* orthorhombic Co₅Al₆ in Immm: DFT-HSE06 calculated energy gap 0.00 eV
* hexagonal TiZnAl in P6₃/mmc, -2% uniaxial strain parallel to [1-100]: MS1 calculated energy gap 0.00 eV
* tetragonal MnFe₂Si in P4₂/mmc: optPBE-vdW calculated energy gap 0.00 eV
* Ti3Te in Pm-3n, +2% uniaxial strain along [001], other dimensions held: WC calculated energy gap 0.00 eV